Q: What does r²SCAN give for Ru2Rh [C2/c, no. 15]?
A: The mean bond length between the Rh site and its 12 nearest neighbours is 2.677 angstrom.

Task: estimate the SevenNet-l3i5 (machine-learned potential) result for Li3RhO4 [Cmmm, no. 65] (remark: not the ground state).
Answer: shear modulus (VRH average) 37.92 GPa, isotropic Young's modulus in the Voigt–Reuss–Hill (VRH) scheme 100.6 GPa, Poisson's ratio (Voigt–Reuss–Hill average) 0.326, speed of sound (longitudinal, polycrystalline) 5.821 km/s, aggregate shear-wave velocity VS 2.957 km/s and Debye temperature derived from elastic moduli 474.6 K

Q: What does r2SCAN+D4 give for BaSO4 [Cmcm, no. 63] (remark: doubtful)?
A: The orientationally averaged effective hole mass (harmonic average) is 6.583 m_0.

Q: What does vdW-DF-cx give for ordered Ga0.5Al0.5As [Pmm2, no. 25] (remark: doubtful: it includes the strain energy of another functional's geometry)?
A: The formation energy per atom is -0.37 eV per atom.

Task: estimate the optB88-vdW result for ZrMoN [P4/nmm, no. 129] (remark: without LO-TO splitting).
Answer: top zone-centre optical mode 535 cm-1

Task: estimate the PBEsol+DMFT result for Ti6Nb2PdPt3 [I4mm, no. 107].
Answer: largest long-lived d-shell local moment in the paramagnetic state 0.241 Bohr magnetons, instantaneous d-shell moment (maximum over sites) 1.763 Bohr magnetons and ratio of the quasiparticle effective mass to the band mass 1.180

Q: What does PBEsol+D3 give for KAgO2 [C2/m, no. 12] (remark: doubtful: it relaxed to a cell whose proportions differ from the given one's by over 8%)?
A: The effective mass of electrons is 0.88 m_0.

Task: estimate the HSEsol result for TiRh4 [I4/m, no. 87].
Answer: electronic density of states near the Fermi level (within about 0.2 eV) 0.444 states/eV per atom